DFT results

We ran RPBE//rev-vdW-DF2 on the reaction HCOOH* + F* → HCOO* + HF* on Ru(0001) (remark: a lower minimum lies just before the saddle; the top lies below the separated reactants or products) and found that its activation barrier from reactants adsorbed at infinite separation is -0.06 eV.
When the etch step (*C)3Si(OH) + HF(g) → (*C)2SiF(OH) + *CH (HF breaking the Si-C back bond) on (0001) face of 4H-SiC with every outermost silicon atom terminated by a single OH (cell area 0.98 nm²) is calculated with HSE06-D3(BJ)//r²SCAN+rVV10 with a ωB97M-V cluster correction (remark: r2SCAN+rVV10 missed its lab check on barriers; on the hexagonally stacked one of this polytype's two terraces), the activation barrier relative to the adsorbed reactants is 3.58 eV, the transition state energy ETS referenced to the free reactants is 3.14 eV and the reverse activation barrier is 1.63 eV.
When a Si atom (in Cl4H2NSi2; bonded to 3 Cl and Si) of the adsorbed product of the step N-Si(SiCl3)Cl2* + NH3 → N-Si(SiCl3)Cl(NH2)* + HCl (earlier: Si2Cl6 binds at N-H and loses Cl as HCl; SiCl3 = trichlorosilyl) on (0001) surface of β-Si₃N₄ with NH₂ and NH coverages of 6.0 and 6.0 nm⁻² (surface coverage 0.67 nm⁻²) is calculated with r²SCAN ΔSCF on r²SCAN+rVV10 geometries (remark: its lab check passed, but had no case like this; the product may have lower forms), the Si 2p3/2 core ionization energy (relative to the vacuum level of the surface with no adsorbate, calibrated using one experimental peak) is 106.95 eV, the Si 2p3/2 CLS relative to the substrate component is 2.28 eV, the initial-state Si 2p3/2 chemical shift referenced to the substrate signal is 2.19 eV and the Si 2p3/2 core-level shift from the substrate line (final-state part only) is 0.09 eV.
We ran GGA-PBEsol on interstitial Al in zinc-blende GeSi in F-43m (ordered model, charge +1) (remark: from a small supercell, whose images affect the defect strongly) and found that its Al self-force constant (same in all directions) is 7.2 eV/Å².
We ran rev-vdW-DF2 on Zn in place of one Ru atom 2.2 Å below the Ru/Si-terminated CsCl-type RuSi(110) surface and found that its h_Zn above the clean-surface top atomic plane is -2.08 angstrom, its Zn displacement from the ideal lattice site is 0.13 angstrom, its nearest Zn–Si separation is 2.60 angstrom, its nearest Zn–Ru separation is 2.68 angstrom, its partial charge on Zn from Bader analysis is 0.29 e and its greatest distance moved by a host atom is 0.32 angstrom.
When the ligand transfer F* + CCl4 → Cl* + CFCl3, which hands Cl to a top Ga atom (originally bonded to 3 F and 2 O) on F-terminated β-Ga₂O₃(010) (11.6 F/nm²) (1.37 nm² supercell) is calculated with r²SCAN+rVV10 (remark: the surface is metastable, as it has a lower form), the zero-point energy contribution to the adsorption energy prior to reaction is 0.02 eV.
We ran r²SCAN on an In atom (bonded to 6 O; 2.99 Å from the defect) at interstitial H (charge -1; as H on metal; nearest metals Zn at 1.7 Å, In at 1.9 Å, In at 3.0 Å, In at 3.3 Å and Ga at 3.4 Å) in non-crystalline In–Ga–Zn oxide with [In]:[Ga]:[Zn] = 3:1:1 (remark: such values missed their lab check, which had only other elements; a learned potential made the glass; usually not the lowest form at this charge) and found that its ¹¹⁵In NQCC (C_Q) is -166 MHz and its η (EFG) is 0.55.
When electron-impact cracking of (CF₃)₂CO gas to CF₃C(O)CF₂⁺ + F + 2e⁻ (parent molecule: hexafluoroacetone) is calculated with B2GP-PLYP-D3(BJ)//ωB97X-D3(BJ) (remark: this method's mean absolute error is over its lab check's limit), the thermochemical reaction threshold ΔE(0 K) is 14.19 eV.
When an O atom (bonded to 2 Ga and 1 Zn; 3.01 Å from the defect) at interstitial H (charge -1; as a hydroxyl; nearest metals Ga at 2.5 Å, Ga at 2.6 Å, Ga at 2.6 Å, Ga at 2.6 Å and In at 2.6 Å) in non-crystalline In–Ga–Zn oxide with [In]:[Ga]:[Zn] = 1:2:1 is calculated with r²SCAN (remark: not checked against measurements; a learned potential made the glass; metals trap two of the electrons, and in HSE06 such forms are almost never as stable as charge +1; without the cell's charged background, about 0.2 eV higher per unit of positive charge; with the core hole its sign may differ), the initial-state O 1s core-level binding energy shift relative to the O average in the defect-free film is -0.38 eV and the initial-state O 1s core-level binding energy shift relative to the same atom in the defect-free structure is 0.19 eV.
We ran HSE on V_O defect in amorphous InGaZnO₄ with a low density of 4.75 g/cm³ (168-atom model no. 3, EF = E_CBM, chemical potential from ½O₂) (remark: a learned potential made the glass; not checked against measurements) and found that its E_f + Em (lowest formation energy, long-range migration barrier), q = +2 is 4.31 eV.
When an O atom (bonded to 1 In and 4 Zn; to 4 Zn without the defect; 3.32 Å from the defect) at an O vacancy (charge +2; the missing O was bonded to 2 Ga and 1 Zn; nearest metals Zn at 2.6 Å, Ga at 3.0 Å, Zn at 3.1 Å, Ga at 3.1 Å and In at 3.1 Å) in non-crystalline In–Ga–Zn oxide with [In]:[Ga]:[Zn] = 1:1:4 is calculated with HSE06 on r²SCAN geometries (remark: such values missed their lab check; a learned potential made the glass; includes a lasting rearrangement of the glass), the electric quadrupole coupling constant C_Q of the O-17 nucleus is 2.66 MHz.
We ran rev-vdW-DF2 on substitutional Zn at the Pt site 4.0 Å below the Si-terminated PtSi(011) surface (axes chosen so that b < a < c) (remark: this method missed its lab check on pure metals) and found that its substitutional formation energy E_form (Zn supplied by solid zinc, Pt removed to solid platinum) is 2.04 eV.
We ran ωB97M-V//PBE0-D3(BJ) on the gas-phase reaction Si(OMe)3(OEt) → Si(OH)(OMe)3 + C2H4 (remark: not checked against measurements) and found that its ΔH_298K for the reaction is 57.1 kJ mol⁻¹, its ΔGr at 298 K and 1 bar is 8 kJ mol⁻¹, its ΔGr at 500 K and 1 bar is -27 kJ mol⁻¹ and its ΔGr at 700 K and 1 bar is -63 kJ mol⁻¹.
We ran rev-vdW-DF2 on an adlayer of PhMe on Mo(110) (supercell area of 1.75 nm²) (remark: not checked against measurements) and found that its average E_ads at 0.6 adsorbates/nm², negative for exothermic adsorption is -2.66 eV, its average E_ads at 1.1 adsorbates/nm², negative for exothermic adsorption is -2.63 eV, its average E_ads at 1.7 adsorbates/nm², negative for exothermic adsorption is -2.55 eV and its average E_ads at 2.3 adsorbates/nm², negative for exothermic adsorption is -2.42 eV.
We ran r²SCAN+rVV10 on a surface Ti atom (bonded to 8 Si, and to Cl of the adsorbate; 0.1 Å above the adsorbate-free surface's top heavy atom) beside intact adsorbed AlMe2Cl on clean C54-TiSi₂(001) slab (surface coverage 0.64 nm⁻²) (remark: the thin slab distorts; the surface is metastable, as it has a lower form; at best metastable, as a reacted form is lower) and found that its shortest Ti–Si bond length is 2.58 angstrom, its Ti-Si bond length (max) is 2.92 angstrom and its length of the Ti-Cl bond to the adsorbed species is 2.53 angstrom.
We ran DFT-LDA on wurtzite AlN doped with 25% In on the cation sites (stress-free, Al₃₆In₁₂N₄₈ SQS supercell, one configuration, monodomain) (remark: not checked against measurements) and found that its e33 is 1.42 C/m2, its e31 is -0.64 C/m2, its e15 is -0.41 C/m2 and its piezoelectric modulus e31,f of a laterally clamped film is -1.09 C/m2.
When the gas-phase ion-pair formation e⁻ + AlH2(SiMe3) → AlH2⁻ + SiMe3⁺ + e⁻ is calculated with CCSD(T)//ωB97X-D3(BJ) (remark: not checked against measurements), the thermochemical reaction threshold ΔE(0 K) is 8.09 eV.
We ran B2GP-PLYP-D3(BJ)//ωB97X-D3(BJ) on gaseous CoCp(N2) (name: (cyclopentadienyl)(dinitrogen)cobalt) (remark: not checked against measurements; spin-contaminated; not a one-electron transition, so may not be a spectrum's first strong band) and found that its anion vertical electron detachment energy (VEDE) is 1.29 eV.
We ran HSE on Ru substituting for Ga (Ru_Ga) in alpha-GaN (most favourable atomic arrangement for each defect charge) (remark: not checked against measurements) and found that its lowest eigenvalue of the elastic dipole tensor in charge state 0 (positive for lattice expansion) is 0.7 eV, its middle principal value of the elastic dipole tensor Pij at q = 0 (positive = expands the crystal) is 2.9 eV and its maximum eigenvalue of the elastic dipole tensor Pij for q = 0 (positive = expansive) is 9.1 eV.
We ran B2GP-PLYP-D3(BJ)//ωB97X-D3(BJ) on the gas-phase dissociative electron attachment e⁻ + InH2(OEt) → InH(OEt)⁻ + H (remark: not checked against measurements) and found that its thermochemical reaction threshold ΔE(0 K) is 1.02 eV.
We ran PBE0-D3(BJ)//ωB97X-D3(BJ) on the gas-phase dissociative ionization e⁻ + TiF4(thf) → TiF4 + THF⁺ + 2 e⁻ (thf: tetrahydrofuran) (remark: not checked against measurements) and found that its thermochemical reaction threshold ΔE(0 K) is 9.72 eV.
We ran ωB97M-V/C-PCM//B3LYP-D4 on aqueous germanium–germanium bond oxidation in the GeH₂(GeH₃)–GeH₃ cluster model of Ge with HO₂⁻ as the oxidant (one-step oxidation, [etchant] = 1 M, 3 extra explicit H2O) (remark: this method missed its lab check; probably too high, as this functional overestimates saddles with a long O-O bond) and found that its Gibbs energy of the transition state relative to the separated reactants (2 Ge-O bonds form, Ge-Ge breaks, O-O breaks and H transfer, 25 °C) is 113.5 kJ/mol.
When Ga substituting for Ca (Ga_Ca) in fluorite CaF₂ (each chemical potential set to the energy per atom of the pure element) is calculated with rev-vdW-DF2 with HSE06 band edges (remark: not checked against measurements), the ΔHf (EF = E_VBM + Eg/2) is 5.63 eV and the stable charge state q at midgap EF is 1 e.
We ran PBEsol on r²SCAN geometries on Rh-site Sn at the energy barrier top for 1/6[112̄] shear on (111) in Rh in Fm3̄m (remark: not checked against measurements) and found that its E_seg at the site nearest the fault plane, negative for binding is -0.194 eV.
When the Σ25 (430)[001] symmetric tilt grain boundary in diamond-cubic C is calculated with r²SCAN (remark: not checked against measurements), the work of separation relative to the crystal's relaxed free surfaces is 7.66 J/m² and the ideal brittle fracture energy of the perfect lattice on the GB planes is 11.44 J/m².
We ran r²SCAN+rVV10 on a surface W atom (bonded to 10 W, and to Cl of the adsorbate; 0.1 Å above the adsorbate-free surface's top heavy atom; one of 2 alike) beside the adsorbed product of the step MoO2Cl2 → MoOCl2* + O* on pristine W(110) (surface coverage 0.88 nm⁻²) (remark: the product may have lower forms) and found that its W-W bond length (min) is 2.64 angstrom, its longest W–W bond is 3.19 angstrom and its length of the W-Cl bond to the adsorbed species is 2.55 angstrom.
When an O atom (bonded to 2 In and 2 Zn; 2.78 Å from the defect) at an O vacancy holding one H (charge -1; as H on metal; the missing O was bonded to 2 In and 2 Zn; nearest metals In at 1.3 Å, In at 1.7 Å, In at 2.8 Å, Zn at 3.8 Å and Ga at 3.8 Å) in non-crystalline In–Ga–Zn oxide with [In]:[Ga]:[Zn] = 3:1:2 is calculated with r²SCAN (remark: such values missed their lab check; a learned potential made the glass; metals trap two of the electrons, and in HSE06 such forms are almost never as stable as charge +1), the electric quadrupole coupling constant C_Q of the O-17 nucleus is 0.78 MHz and the η (EFG) is 0.79.
When Cl substituting for Si at the Σ11 (113)[1-10] symmetric tilt grain boundary in fluorite CoSi2 (1.07 solute atoms per nm²) is calculated with r²SCAN (remark: not checked against measurements), the segregation energy relative to the equivalent site in bulk CoSi₂ (negative if bound), most stable site is -1.25 eV.
When an In atom (bonded to 6 O at 2.07 to 2.53 Å) in non-crystalline In–Ga–Zn oxide with [In]:[Ga]:[Zn] = 2:2:1 (defect-free quenched configuration #5) is calculated with r²SCAN with semicore states (remark: such values missed their lab check, which had only other elements; a learned potential made the glass), the ¹¹⁵In NQCC (C_Q) is -120 MHz.
We ran harmonic transition-state theory on r²SCAN+rVV10//rev-vdW-DF2 on the reaction chd* → cyclo[CH2CHCHCHCHCH]* + H* on Si-terminated Mo5Si3(110) (chd: 1,3-cyclohexadiene) (remark: the same calculation in rev-vdW-DF2 missed its lab check on barriers; the barrier may be too low, as DFT didn't follow the whole path) and found that its lg(k_fwd/s⁻¹) at 200 °C is 3.1, its lg(k_fwd/s⁻¹) at 300 °C is 4.9, its lg(k_fwd/s⁻¹) at 400 °C is 6.2, its log10 kb (s⁻¹ per site, unit coverages) at 300 °C is 5.6 and its log10 γ at 300 °C, γ = reaction probability per gas-surface collision is 0.0.
We ran RPBE//rev-vdW-DF2 on the reaction ScBr3* + AlCl2* → AlBrCl2* + ScBr2* on Al/Sc-terminated Al3Sc(111) (remark: this method puts whole depositions too far uphill) and found that its reaction energy for separately adsorbed reactants and products is 0.87 eV.
When the gas-phase ion-pair formation e⁻ + Ru(C6H6)(cod) → Ru(cod)⁻ + C6H6⁺ + e⁻ (cod: 1,5-cyclooctadiene) is calculated with ωB97M-V//ωB97X-D3(BJ) (remark: not checked against measurements), the thermochemical reaction threshold ΔE(0 K) is 11.56 eV.